First-principles data

With r2SCAN+rVV10, we obtain for B2 NiMn [No. 221] an electronic density of states near the Fermi level (within about 0.4 eV) of 0.496 states/eV per atom, a spin polarization near the Fermi level of -38.19 % and a largest on-site spin moment of 3.837 μB.

Calculations on ordered Ge0.5Si0.5S2 [No. 82] with LDA yield an average volume per atom of 21.4 Å³/atom.

Calculations on ordered Sc0.4In0.4Ga0.2N [No. 166] with PET-OMAD-S (machine-learned potential) (remark: without LO-TO splitting) yield a top zone-centre optical mode of 619 cm^-1.

Calculations on Au5Sn [No. 5] with PBEsol yield an E_f of -0.06 eV atom⁻¹. Experimentally, Au5Sn (ζ′, hcp, R32) has a formation enthalpy of -0.0601 eV/atom.

With HSE06, we obtain for ordered SnS0.5Se0.25Te0.25 [No. 12] an E_f of -0.32 eV atom⁻¹.

Calculations on Al2NP [Pmn21] (at 6 GPa) with r2SCAN yield an average volume per atom of 14.0 Å³/atom.

With r2SCAN, we obtain for Ga2AlBi3 [No. 25] a calculated E_g of 0.00 eV.

Calculations on CdZn5S4Te2 [No. 156] with SCAN yield a reciprocal of the direction-averaged inverse hole effective mass of 0.296 m_e.

With HSE06, we obtain for alpha-quartz silica [No. 154] a calculated E_g of 7.73 eV. Experimentally, SiO2 (P3221) has a band gap of 9.0 eV (quartz, approximate).

With r2SCAN, we obtain for ordered InP0.75Sb0.25 [No. 160] an E_f of -0.30 eV atom⁻¹.

With PBEsol, we obtain for InGaPSb [R3m] (remark: doubtful: two programs disagree under PBEsol; metallic, and in good metals electrons carry most of the heat; the lattice part leaves out scattering by electrons, so may be too high) an average lattice thermal conductivity at room temperature of 6.479 W/m·K, a lattice contribution to the thermal conductivity normal to the c axis at room temperature of 6.828 W/m·K, a lattice contribution to the c-axis thermal conductivity at room temperature of 5.782 W/m·K and a mean phonon thermal conductivity κ_ph at room temperature, excluding phonon-isotope scattering of 6.513 W/m·K.

Calculations on copper germanium telluride [No. 44] (-2% biaxial strain in the (010) plane) with PET-MAD-S 1.6 (machine-learned potential) yield an average volume per atom of 26.2 Å³/atom.

Calculations on IrNiSi2 [No. 25] with PET-OMat-S (machine-learned potential) yield a frequency of the lowest Γ-point optical mode (negative values denote imaginary frequencies) of 116.9 cm^-1.

Calculations on Li2MgHfSe4 [P2/m] with PET-OMAD-S+D3(BJ) (machine-learned potential) (remark: without LO-TO splitting) yield a top zone-centre optical mode of 318 cm^-1.

With PBEsol, we obtain for AgAuCuNbTe4 [No. 16] a frequency of the lowest Γ-point optical mode (negative values denote imaginary frequencies) of 41.25 cm^-1.

Calculations on CsLi2SeCl [No. 107] with LDA yield an average volume per atom of 23.4 Å³/atom.

Calculations on ordered In0.6Al0.4As0.2Sb0.8 [No. 160] (+2% biaxial strain in the (10-10) plane, other dimensions held) with PBEsol yield a frequency of the lowest Γ-point optical mode (negative values denote imaginary frequencies) of 28.32 cm^-1.

With HSE06, we obtain for barium hexafluorozirconate [No. 67] (-1.5% biaxial strain in the (001) plane) a longest Zr–neighbour distance in the first coordination sphere of 2.211 Å and a strain component in the direction normal to (001) of 1.900 %.

With AM05, we obtain for Ti3W5 [No. 65] an average volume per atom of 15.3 Å³/atom.

With SG4, we obtain for silicon-III (+3% uniaxial strain along [001]) (remark: doubtful: differences from other cells or methods may come from unequal k-meshes, smearings or other settings) a frequency of the lowest Γ-point optical mode (negative values denote imaginary frequencies) of 140.9 cm^-1.

Calculations on cubic spinel cadmium indate (-2.4% biaxial strain in the (111) plane) with HSE06 yield a calculated E_g of 2.59 eV.

With r2SCAN, we obtain for Si7C [No. 115] (+0.5% biaxial strain in the (001) plane) a total energy per atom referenced to zero strain of 0.564 meV/atom and a mean biaxial stress (tension positive) of 1.041 GPa.

With GW (G0W0@PBEsol), we obtain for Zn2GeSeS3 [Cm] a calculated E_g of 3.33 eV.

With TASK, we obtain for D03-ordered triiron aluminide (+2% biaxial strain in the (001) plane, other dimensions held) a magnetic moment of 2.02 μB per atom. In experiments on unstrained Fe3Al (Fm-3m), the saturation moment per atom is 1.3 μB.